{"formula": "trigonal Zn2SSe", "sg": "P3m1", "case": "at 2 GPa", "xc": "DFT-PBEsol", "atomic volume [A^3/atom]": 20.2}
{"formula": "orthorhombic Sn2Cu3Au3", "sg": "Amm2", "xc": "DFT-PBEsol", "unit cell dimension a [Å]": 4.339, "lattice constant b [Å]": 6.051, "cell parameter along the c axis [Å]": 10.08, "crystallographic density Dx [g cm⁻³]": 12.78, "average nearest-neighbour interatomic distance [Å]": 2.656, "minimum first-shell distance around Sn [Å]": 2.729}
{"formula": "cubic TiHfSrBaO6", "sg": "F-43m", "xc": "SevenNet-l3i5 (machine-learned potential)", "min. optical phonon freq. at Γ (imag. as negative) [cm^-1]": -36.31}
{"formula": "Cr2S3", "sg": "R-3", "xc": "DFT-PBEsol", "atomic volume [A^3/atom]": 15.7}
{"formula": "rutile TiO2", "measured": "bulk modulus 209 GPa (rutile, ultrasonic)", "xc": "DFT (LDA)", "bulk modulus K [GPa]": 246}
{"formula": "Sb4S3Se3", "sg": "P2/m", "xc": "PET-OMAD-S+D3(BJ) (machine-learned potential)", "ΔEf [eV/atom]": -0.30}
{"formula": "monoclinic MnCdTe2", "sg": "Cm", "case": "+3% uniaxial strain along [100], other dimensions held", "xc": "DFT-PBEsol", "total magnetic moment per atom [μ_B/atom]": 0.00}
{"formula": "VSSe", "case": "sheet, +0.5% biaxial strain in its plane", "xc": "PW91", "largest local magnetic moment (spin contribution) [μ_B]": 0.900}